gallium monoselenide, neutral Se vacancy in a sheet, 36-atom cell, Se-rich
functional: revPBE+D3(BJ)
remark: doubtful: it includes the strain energy of another functional's geometry
formation enthalpy: 2.65 eV

InSbSe₃ [C2/m], free-standing 2D crystal, 1 layer
functional: vdW-DF-C09
electron work function: 5.60 eV

CuAlCr4S8 [I-4m2]
functional: r2SCAN
computed width of the largest electronic gap close to E_F: 0.801 eV
computed gap between the highest occupied and lowest unoccupied levels: 0.801 eV

yttrium scandium indium nitride (YSc₂InN₄) [I4̄m2], C-on-N substitution (next to 2 In, 3 Sc and 1 Y), 1 in 16
functional: revPBE
remark: doubtful
total spin moment m_s of the cell: 0.481 μB
largest atomic spin magnetic moment: 0.183 μB

intermetallic CaAg₄Bi₂ [R3̄m], (101̄0) face, 4.2 Å film
functional: PBE
average nearest-neighbor distance ⟨d_NN⟩: 2.876 Å
film thickness t from the outermost nuclear positions: 4.669 Å
smallest interatomic separation: 2.756 Å

intermetallic CoAg [R3̄m]
functional: PBE
total magnetic moment per atom: 0.83 μB/atom

intermetallic AgIn [P6̄m2], (112̄0) face, 4.9 Å film
functional: r2SCAN
electron work function: 4.34 eV

ZrTiO4 [Pmma], (100) surface, 3.9 Å film
functional: PBE
ionization potential: 7.21 eV

scandium indium nitride (ScInN₂) [Pmm2]
functional: r2SCAN
cell volume per atom: 12.1 Å3/atom

GaB₂As₃ [Imm2], (1 0 0) face, 3.6 Å film
functional: r2SCAN
surface energy σ: 0.72 J/m^2

wolframite-type scandium orthotantalate [P2/c], (0 1 0) face, 11.3 Å film
functional: B3LYP
computed energy gap: 5.93 eV

SrMn2As2 [P-3m1], (11-20) surface, 7.9 Å film
functional: PBEsol
remark: not the ground state
electron work function: 3.40 eV